Computed values

* TaRu2Pt [#123]: r2SCAN modulus of rigidity 175 GPa, modulus of elasticity 440 GPa, Poisson's ratio σ 0.26, ρ 16.3 g/cc, K 303 GPa, A^U 0.50
* SrSbF5 [#57]: r2SCAN modulus of rigidity 21.1 GPa, modulus of elasticity 54.6 GPa, Poisson's ratio σ 0.29, ρ 4.67 g/cc, K 44.2 GPa, A^U 0.72
* ScHf5N4 [#12]: r2SCAN modulus of rigidity 119 GPa, modulus of elasticity 298 GPa, Poisson's ratio σ 0.25, ρ 11.9 g/cc, K 201 GPa, A^U 0.24
* YTe2 [P4/nmm]: r²SCAN+rVV10 modulus of rigidity 27.8 GPa, modulus of elasticity 73.0 GPa, Poisson's ratio σ 0.31, ρ 6.59 g/cc, K 64.7 GPa, A^U 0.65
* Sc3TaRu4 [#139]: r2SCAN modulus of rigidity 87.5 GPa, modulus of elasticity 226 GPa, Poisson's ratio σ 0.29, ρ 9.31 g/cc, K 183 GPa, A^U 0.36
* Fr2Np2O7 [#12]: r2SCAN modulus of rigidity 19.0 GPa, modulus of elasticity 50.7 GPa, Poisson's ratio σ 0.34, ρ 7.75 g/cc, K 42.0 GPa, A^U 3.3
* Ca2MgPd2 [#71]: r2SCAN modulus of rigidity 25.8 GPa, modulus of elasticity 67.5 GPa, Poisson's ratio σ 0.31, ρ 4.65 g/cc, K 57.9 GPa, A^U 0.25
* Y5CuGa4 [#123]: r2SCAN modulus of rigidity 34.2 GPa, modulus of elasticity 88.4 GPa, Poisson's ratio σ 0.29, ρ 5.85 g/cc, K 71.1 GPa, A^U 1.4
* holmium(III) telluride [#70]: r²SCAN+rVV10 modulus of rigidity 24.9 GPa, modulus of elasticity 61.0 GPa, Poisson's ratio σ 0.23, ρ 7.00 g/cc, K 37.1 GPa, A^U 0.31
* Nb5WMo4 [P4/mmm]: r2SCAN modulus of rigidity 78.2 GPa, modulus of elasticity 211 GPa, Poisson's ratio σ 0.35, ρ 10.3 g/cc, K 231 GPa, A^U 0.73
* Ni3PtGa2 [#65]: r2SCAN modulus of rigidity 66.4 GPa, modulus of elasticity 179 GPa, Poisson's ratio σ 0.35, ρ 11.5 g/cc, K 197 GPa, A^U 0.62
* Y2Ni6SiB [#166]: r2SCAN modulus of rigidity 50.3 GPa, modulus of elasticity 136 GPa, Poisson's ratio σ 0.35, ρ 6.85 g/cc, K 151 GPa, A^U 1.2
* NiRuSi [Pnma]: r2SCAN modulus of rigidity 103 GPa, modulus of elasticity 272 GPa, Poisson's ratio σ 0.32, ρ 8.79 g/cc, K 259 GPa, A^U 0.12
* Li5AlS4 [#11]: r2SCAN modulus of rigidity 17.9 GPa, modulus of elasticity 46.3 GPa, Poisson's ratio σ 0.29, ρ 1.89 g/cc, K 36.3 GPa, A^U 2.7
* C16H10AgClN2O4 [#7]: r²SCAN+rVV10 modulus of rigidity 5.9 GPa, modulus of elasticity 15.7 GPa, Poisson's ratio σ 0.34, ρ 2.11 g/cc, K 15.7 GPa, A^U 1.7
* Mg6Ag2Zn [P-3m1]: r2SCAN modulus of rigidity 24.0 GPa, modulus of elasticity 62.8 GPa, Poisson's ratio σ 0.31, ρ 4.12 g/cc, K 54.3 GPa, A^U 4.9
* Ba3Al2S6 [#15]: r²SCAN+rVV10 modulus of rigidity 21.0 GPa, modulus of elasticity 53.5 GPa, Poisson's ratio σ 0.27, ρ 3.72 g/cc, K 38.8 GPa, A^U 0.56
* CaZr(AsO4)2 [#119]: r2SCAN modulus of rigidity 66.1 GPa, modulus of elasticity 173 GPa, Poisson's ratio σ 0.31, ρ 4.58 g/cc, K 143 GPa, A^U 1.7
* Rh4PtZn5 [#123]: r2SCAN modulus of rigidity 81.8 GPa, modulus of elasticity 216 GPa, Poisson's ratio σ 0.32, ρ 11.5 g/cc, K 198 GPa, A^U 0.70
* Zr4CoAg [P4/mmm]: r2SCAN modulus of rigidity 52.5 GPa, modulus of elasticity 136 GPa, Poisson's ratio σ 0.30, ρ 7.36 g/cc, K 111 GPa, A^U 0.55
* Sr2Pd2Pt [Immm]: r2SCAN modulus of rigidity 28.4 GPa, modulus of elasticity 75.7 GPa, Poisson's ratio σ 0.33, ρ 8.38 g/cc, K 73.4 GPa, A^U 1.4
* La8Ti [#139]: r2SCAN modulus of rigidity 14.6 GPa, modulus of elasticity 36.8 GPa, Poisson's ratio σ 0.26, ρ 6.16 g/cc, K 25.7 GPa, A^U 0.85
* PaPt3 [#194]: r2SCAN modulus of rigidity 61.5 GPa, modulus of elasticity 169 GPa, Poisson's ratio σ 0.37, ρ 18.8 g/cc, K 217 GPa, A^U 0.83
* Pr5As2O10Cl [#12]: r2SCAN modulus of rigidity 38.9 GPa, modulus of elasticity 103 GPa, Poisson's ratio σ 0.32, ρ 5.90 g/cc, K 91.5 GPa, A^U 1.6
* indium monosulfide [#160]: r²SCAN+rVV10 modulus of rigidity 17.7 GPa, modulus of elasticity 44.6 GPa, Poisson's ratio σ 0.26, ρ 4.63 g/cc, K 27.6 GPa, A^U 1.5 [experiment: InS (Pnnm): density = 5.18 g/cm³]
* Zr3SnN [#63]: r2SCAN modulus of rigidity 70.3 GPa, modulus of elasticity 181 GPa, Poisson's ratio σ 0.29, ρ 7.35 g/cc, K 141 GPa, A^U 0.93
* AgMn2InTe4 [#121]: r²SCAN+rVV10 modulus of rigidity 12.5 GPa, modulus of elasticity 34.1 GPa, Poisson's ratio σ 0.37, ρ 5.46 g/cc, K 43.2 GPa, A^U 0.82
* RuZn8 [#139]: r2SCAN modulus of rigidity 38.6 GPa, modulus of elasticity 104 GPa, Poisson's ratio σ 0.35, ρ 8.36 g/cc, K 117 GPa, A^U 1.8
* Ti2FePdPt2Al2 [P-4m2]: r2SCAN modulus of rigidity 58.6 GPa, modulus of elasticity 159 GPa, Poisson's ratio σ 0.36, ρ 10 g/cc, K 186 GPa, A^U 1.6
* ScTi4Co5 [#123]: r2SCAN modulus of rigidity 85.9 GPa, modulus of elasticity 215 GPa, Poisson's ratio σ 0.25, ρ 6.40 g/cc, K 146 GPa, A^U 0.00
* BaCaCo2Fe2O7 [P1]: r²SCAN+U modulus of rigidity 35.7 GPa, modulus of elasticity 95.8 GPa, Poisson's ratio σ 0.34, ρ 4.77 g/cc, K 101 GPa, A^U 0.09
* C16H36Ag2N8O8 [#2]: r²SCAN+rVV10 modulus of rigidity 7.3 GPa, modulus of elasticity 19.4 GPa, Poisson's ratio σ 0.32, ρ 2.03 g/cc, K 15.8 GPa, A^U 2.0